First-principles data

peroxide defect formed by hole self-trapping (charge state +2) in amorphous In-Ga-Zn-O (In:Ga:Zn = 2:3:1), on atoms within a few Å of an O site at the top of the valence band, originally bonded to Ga at 1.90 Å, Zn at 1.96 Å, In at 2.09 Å
functional: HSE06
remark: a learned potential made the glass; not checked against measurements, and a related check on crystals missed; a single hole may be bound too weakly; one site in one model
effective U parameter (correlation energy): -0.50 eV

GaAs [F-43m], periodically ordered alloy containing 1 Sb_As per 4 As lattice sites, neutral Ga4As3Sb cell of symmetry P-43m, in shear on (111) along [11-2], other stresses relaxed
functional: r2SCAN
relative volume change at 42% shear strain: -4.9 %

sublimation 1/2 In2(C6H9F3NO)2(Me)4(s) → InC8F3H15NO(g) (C6H9F3NO has SMILES CC(C)(C)N=C([O-])C(F)(F)F), molecular crystal, space group P21/c, 2 formula units per primitive cell, hypothetical packing copied from the Al analogue, an ordered model of a disordered crystal
functional: r2SCAN-D4//rev-vdW-DF2
remark: the same calculation in rev-vdW-DF2 missed its lab check on differences between like compounds
static sublimation energy without vibrational contributions: 104.9 kJ/mol
Δ_subH at 298 K (approximated by static Δ_subE − 2RT): 99.9 kJ/mol

Cl-covered Si(001)-2×1 with rebonded SB steps, reaction SiH4(g) + Cl* → SiH3* + HCl(g) (exchange with a surface group; the two bonds swap partners) at a surface Si atom that is rebonded to a step, 4.73 nm² cell
functional: ωB97M-V//r2SCAN+rVV10
remark: not checked against measurements
surface reaction barrier from the adsorbed reactant, E_act: 2.04 eV
ΔE‡ measured from the infinitely separated reactants: 1.72 eV
reverse activation energy from the adsorbed products: 1.22 eV
max(Ej − Ei) over all states i and later states j of the reaction path, including the desorbed state: 2.04 eV

an isolated pair of neutral He and Te atoms, lowest electronic state found, relative to the separate atoms
functional: scalar-relativistic CCSD(T)
remark: not checked against measurements
interatomic potential energy U(r) at r = 0.8 Å: 57.77 eV
interatomic potential energy U(r) at r = 0.9 Å: 35.86 eV
interatomic potential energy U(r) at r = 1 Å: 22.37 eV
interatomic potential energy U(r) at r = 1.1 Å: 14.10 eV
interatomic potential energy U(r) at r = 1.2 Å: 9.054 eV
interatomic potential energy U(r) at r = 1.3 Å: 5.975 eV

CCHCHCC adsorbed on Al/Co-terminated CoAl(110)
functional: optB88-vdW//rev-vdW-DF2
remark: the same calculation in rev-vdW-DF2 missed its lab check
formation energy relative to CH4(g) and H2(g): 5.86 eV

tetragonal (P42/nmc) ZrO2 with Ce on 6.25% of the cation sites, clamped to the polar phase's (111) plane at +3% biaxial strain, in its own lowest orientation, one quasi-random Zr30Ce2O64 cell
functional: r2SCAN+rVV10
remark: this method missed its lab check; the tetragonal cell is distorted, and is tetragonal only on average
relative energy (polar Pca2_1 film = 0): -3.6 meV per formula unit

a-InGaZnO4, O atom (neighbours Ga at 1.82 Å (which has 4 O), Zn at 1.93 Å (4 O), In at 2.11 Å (5 O)), defect-free, quenched sample 4, 1 eV broadening, energy scale calibrated to ZnO's measured peak
functional: LAK with a full core hole on r2SCAN geometries
remark: not checked against measurements; a learned potential made the glass
O K-edge absorption cross section at the 1st of 3 peaks: 1.05 Mb
maximum cross-section σ_max of O K-edge absorption peak 2 of 3: 0.69 Mb
absolute height of the 3rd of 3 oxygen K-edge absorption peaks: 0.45 Mb